Computed values

beta-trisilicon tetranitride, (B_Si + C_N) complex, charge -1, spin 1/2, on the N site with 3 Si at a mean 1.73 Å, about Cs symmetry, nucleus: N with 3 Si at 1.73 to 1.74 Å, 2.86 Å from the atom with the most spin, mean of 2 alike by PBEsol on HSE06 geometries → isotropic ¹⁴N hfcc 5.07 MHz, dipolar hyperfine coupling T of ¹⁴N (A∥ = A_iso + 2T) 3.27 MHz, C_Q(¹⁴N) -1.84 MHz, integrated spin magnetization in the atom's Voronoi volume 0.062 electrons
disilicon dinitride oxide (space group Cmc21), (V_O + V_Si) complex, charge -1, spin 1/2, about C1 symmetry, nucleus: N with 2 Si at 1.63 Å, 2.98 Å from the atom with the most spin by PBEsol on HSE06 geometries → isotropic ¹⁴N hfcc 22.6 MHz, dipolar hyperfine coupling T of ¹⁴N (A∥ = A_iso + 2T) 5.29 MHz, C_Q(¹⁴N) -1.35 MHz, integrated spin magnetization in the atom's Voronoi volume 0.120 electrons
hafnium zirconate (space group Pc), N_i, polar orthorhombic phase, Hf and Zr in alternate (001) planes, charge +2, spin 1/2, about C1 symmetry, nucleus: N with 2 O at 1.31 to 1.37 Å, 1 Zr at 2.16 Å and 1 Hf at 2.37 Å, part of the defect and with the most spin by PBEsol on HSE06 geometries → isotropic ¹⁴N hfcc 21.6 MHz, dipolar hyperfine coupling T of ¹⁴N (A∥ = A_iso + 2T) 31.1 MHz, C_Q(¹⁴N) 4.73 MHz, integrated spin magnetization in the atom's Voronoi volume 0.505 electrons
α-gallium mononitride, (F_N + V_Ga) complex, charge 0, spin 1/2, about C1 symmetry, nucleus: N with 3 Ga at 1.92 to 1.93 Å, with the most spin by PBEsol on HSE06 geometries → isotropic ¹⁴N hfcc 23.3 MHz, dipolar hyperfine coupling T of ¹⁴N (A∥ = A_iso + 2T) 27.7 MHz, C_Q(¹⁴N) 2.18 MHz, integrated spin magnetization in the atom's Voronoi volume 0.611 electrons
InGaZnO4 (space group P2/m), Li on Zn's site next to N on O's site, Ga and Zn ordered in rows, charge -1, spin 1/2, on the O site with 2 Ga and 2 Zn at a mean 2.03 Å, about Cs symmetry, nucleus: N with 2 Ga at 1.90 Å and 1 Zn at 1.96 Å, part of the defect and with the most spin by DD-PBE0 on HSE06 geometries → isotropic ¹⁴N hfcc 33.2 MHz, dipolar hyperfine coupling T of ¹⁴N (A∥ = A_iso + 2T) 40.8 MHz, C_Q(¹⁴N) 4.36 MHz, integrated spin magnetization in the atom's Voronoi volume 0.881 electrons
wurtzite AlN (space group P63mc), Al on N's site, charge 0, spin 1, about C3v symmetry, nucleus: N with 4 Al at 1.85 to 1.90 Å, 3.1 Å from the atom with the most spin, mean of 3 alike by r2SCAN on HSE06 geometries (remark: in a test radical the isotropic part was over 25% off the all-electron value) → isotropic ¹⁴N hfcc 1.36 MHz, dipolar hyperfine coupling T of ¹⁴N (A∥ = A_iso + 2T) 0.43 MHz
theta-aluminium oxide, N_O, charge +2, spin 1/2, on the O site with 3 Al at a mean 1.83 Å, about C1 symmetry, nucleus: N with 1 O at 1.38 Å and 2 Al at 1.91 to 2.08 Å, part of the defect and with the most spin by r2SCAN on HSE06 geometries (remark: in a test radical the isotropic part was over 25% off the all-electron value) → isotropic ¹⁴N hfcc 51.9 MHz, dipolar hyperfine coupling T of ¹⁴N (A∥ = A_iso + 2T) 37.9 MHz
c-boron nitride, H_i, charge 0, spin 1/2, about C3v symmetry, nucleus: N with 4 B at 1.55 to 1.56 Å, 3.66 Å from the atom with the most spin, mean of 3 alike by DD-PBE0 on HSE06 geometries → isotropic ¹⁴N hfcc 8.59 MHz, dipolar hyperfine coupling T of ¹⁴N (A∥ = A_iso + 2T) 0.47 MHz, C_Q(¹⁴N) -0.24 MHz, integrated spin magnetization in the atom's Voronoi volume 0.009 electrons
alpha-quartz SiO2 (space group P3221), N on O's site next to interstitial Cu, charge +2, spin 1, about C1 symmetry, nucleus: N with 2 Si at 1.76 to 1.77 Å and 1 Cu at 1.85 Å, part of the defect and with the most spin by HSE06 hybrid DFT → isotropic ¹⁴N hfcc 22.0 MHz, dipolar hyperfine coupling T of ¹⁴N (A∥ = A_iso + 2T) 18.3 MHz, C_Q(¹⁴N) 4.54 MHz, quadrupolar asymmetry parameter η_Q 0.02, integrated spin magnetization in the atom's Voronoi volume 0.934 electrons, net s-electron spin within the atom's projector augmented-wave sphere 0.027 electrons